DFT results

B2 PtAl (Pm-3m) was studied in r²SCAN, where its incompressibility equals 205 GPa.

Within r²SCAN, Li₂Ni₃CuGe₂ (#160) is found to have an incompressibility of 135 GPa.

SnF4 (I4/mmm) was studied in r²SCAN+rVV10, where its incompressibility equals 63 GPa.

Within r²SCAN, YRh3B2 (P6/mmm) (no spin) is found to have an incompressibility of 225 GPa.

Within r²SCAN+rVV10, AuTl₂As (#63) is found to have an incompressibility of 31 GPa.

W₄CoC₂P₂ (#115) was studied in r²SCAN, where its incompressibility equals 300 GPa.

Within r²SCAN, GdOs₂B₂ (#70) is found to have an incompressibility of 209 GPa.

Within PBE, tetragonal LiInO₂ is found to have an incompressibility of 91 GPa.

VSeS (#186) was studied in r²SCAN+rVV10, where its incompressibility equals 46 GPa.

Within r²SCAN, VRh₃Ge₂ (#26) is found to have an incompressibility of 185 GPa.

Within r²SCAN, BiCdS₂Br (#12) is found to have an incompressibility of 39 GPa.

Within r²SCAN+rVV10, Tl₂PbBr₄ (#55) is found to have an incompressibility of 21 GPa.

Within r²SCAN, LaTi₂PtAl₅ (#107) is found to have an incompressibility of 108 GPa.

Eu₃CuBe₂Ge₃ (#187) was studied in r²SCAN, where its incompressibility equals 65 GPa.

wolframite-type MnMoO4 (P2/c) was studied in r²SCAN+U, where its incompressibility equals 130 GPa.

NiAs-type PdSb was studied in r²SCAN, where its incompressibility equals 115 GPa.